Formula & Space group & Theory & Result \\
\hline
Ga2CrO5 & P63/mmc & r2SCAN+U & ρ 5.19 g/cm^3; E$_{compound}$ − E$_{competing}$ phases 223 meV/atom; DOS at E$_F$ 0.26 per eV per atom \\
Au$_5$La$_3$Si$_2$ & Cm, No. 8 & r2SCAN & ρ 10.44 g/cm^3; E$_{compound}$ − E$_{competing}$ phases 33 meV/atom; E$_{coh}$ 4.67 eV atom⁻¹; DOS at E$_F$ 0.48 per eV per atom \\
Ni$_3$Cs$_2$F$_8$ & C2/m, No. 12 & r2SCAN+U & ρ 4.43 g/cm^3; E$_{compound}$ − E$_{competing}$ phases 50 meV/atom \\
MoBi$_2$O$_5$ & Pca2$_1$, No. 29 & r2SCAN+rVV10 & ρ 8.11 g/cm^3; E$_{compound}$ − E$_{competing}$ phases 92 meV/atom; E$_{coh}$ 4.80 eV atom⁻¹; DOS at E$_F$ 0.14 per eV per atom \\